Q: What does r2SCAN meta-GGA give for Ti2Cu3NiAl2 (Pn-3m)?
A: The R at 589 nm is 38.55 %, the n at 589 nm is 2.862, the absorption index k at 589 nm is 1.927, the n at 193 nm is 1.466 and the absorption index k at 193 nm is 2.512.

Q: What does r2SCAN+rVV10 give for a 2D sheet of trigonal GeI2 (germanium diiodide) (P-3m1, #164) (2L)?
A: The electron affinity (EA) is 3.64 eV.

Task: estimate the HSEsol result for the (10-10) face of trigonal SnSc2MgO6 (P-3m1, #164) (film thickness 8.7 Å).
Answer: valence band maximum below the vacuum level 6.34 eV

Q: What does r2SCAN+SOC give for tetragonal PdTa (P4/nmm, #129)?
A: The N(E) within ~0.4 eV of EF is 0.562 states/eV per atom.

Q: What does DD-PBE0 give for a neutral Se interstitial in Cd3Zn2SSe4 (Cm) (30-atom cell)?
A: The calculated largest spacing between adjacent energy levels near the Fermi level is 1.320 eV and the calculated HOMO-LUMO gap is 1.320 eV.

Task: estimate the DFT-LDA result for a neutral vacant molybdenum site (next to 2 S) in orthorhombic Mo3WS4Te4 (Pmm2, #25) (24-atom supercell, elemental reference states) (remark: doubtful: it includes the strain energy of another functional's geometry).
Answer: ΔEf 4.13 eV

Q: What does SevenNet-0 (machine-learned potential) give for MnFe5Al6 (Cmmm)?
A: The formation energy from the elements is -0.35 eV per atom.

Task: estimate the DFT (PBEsol) result for monoclinic Pd7SeTe8 (Cm, #8) (large pair separation).
Answer: N(E) within ~0.4 eV of EF 0.532 states/eV per atom

Task: estimate the r2SCAN meta-GGA result for the (010) face of orthorhombic ZnCd2SeTe2 (Cmc21, #36) (film thickness 7.6 Å).
Answer: electron affinity (EA) 3.79 eV

Task: estimate the DFT (PBEsol) result for the (11-20) face of hexagonal AuAgCa2As2 (P-6m2, #187) (film thickness 4.4 Å).
Answer: calculated minimum direct band gap 0.675 eV

Q: What does DFT (PBEsol) give for orthorhombic InAg2 (Pnma, #62)?
A: The formation energy from the elements is -0.05 eV per atom.

Task: estimate the r2SCAN meta-GGA result for the (010) face of orthorhombic Pt3FeV2 (Cmmm, #65) (film thickness 22.6 Å) (remark: not the ground state; doubtful).
Answer: mean NN distance 2.675 angstrom, geometric slab thickness excluding atomic radii 21.32 angstrom and minimum nearest-neighbour distance 2.610 angstrom

Q: What does mBEEF give for the (100) face of tetragonal HgCd4Se5 (I-4m2, #119) (film thickness 8.6 Å) (remark: doubtful: it includes the strain energy of another functional's geometry)?
A: The surface formation energy is 0.26 J m-2.

Q: What does DFT (PBEsol) give for the (10-10) surface of NbMoSi (P-62m) (6.0 Å film)?
A: The N(E) within ~0.2 eV of EF is 0.682 states/eV per atom.

Task: estimate the DD-RSH-CAM result for trigonal Pd2MnO6 (P-31m, #162).
Answer: calculated largest spacing between adjacent energy levels near the Fermi level 3.067 eV, calculated HOMO-LUMO gap 3.067 eV and maximum spin magnetic moment on a single atom 3.080 μB

Q: What does HSE06 hybrid DFT give for monoclinic RhIrMn3Se8 (Cm, #8) (remark: not the ground state)?
A: The maximum spin magnetic moment on a single atom is 4.625 μB and the energy relative to the composition-weighted average of Mn3Rh2Se8 and Mn3Ir2Se8 in their C2/m forms is 0.212 meV per atom.

Q: What does MS-PBEl give for tetragonal Mo23HfGe8 (I-4m2, #119)?
A: The N(E) within ~0.4 eV of EF is 0.483 states/eV per atom.

Task: estimate the r2SCAN+rVV10 result for the (010) surface of Mn2SbVO6 (P21/c) (5.4 Å film) (remark: not the ground state).
Answer: maximum spin magnetic moment on a single atom 4.256 μB

Task: estimate the DFT-LDA result for the (100) surface of UAs2 (P4/nmm) (7.8 Å film).
Answer: N(E) within ~0.2 eV of EF 1.998 states/eV per atom, spin polarization near the Fermi level 81.80 % and maximum spin magnetic moment on a single atom 1.310 μB

Task: estimate the HSE06 hybrid DFT result for tetragonal Ni3Pt2 (I4/mmm, #139) (remark: doubtful: it includes the strain energy of another functional's geometry).
Answer: formation energy from the elements -0.17 eV per atom

Task: estimate the r2SCAN+D3(BJ) result for a sheet of alpha-ZrI2 (P21/m) (1 layer).
Answer: calculated bandgap energy 0.54 eV
As measured, bulk ZrI2 (α (β-MoTe2 type), P21/m) has a band gap of 0.1 eV (approximate, electrical).

Q: What does DFT-LDA give for a neutral Cd vacancy (site 2 of 3) in MgCd3Se4 (P3m1) (32-atom cell)?
A: The maximum spin magnetic moment on a single atom is 0.000 μB.

Q: What does r2SCAN+SOC give for a neutral rhodium-on-arsenic antisite defect (5-fold site) in tetragonal Rh4TiCa2As3 (P-4m2, #115) (30-atom supercell, elemental reference states) (remark: doubtful: it includes the strain energy of another functional's geometry)?
A: The ΔEf is 2.58 eV.

Task: estimate the HSE06 hybrid DFT result for the (11-20) face of rhombohedral BiSc2S (R-3m, #166) (film thickness 3.8 Å).
Answer: N(E) within ~0.2 eV of EF 0.437 states/eV per atom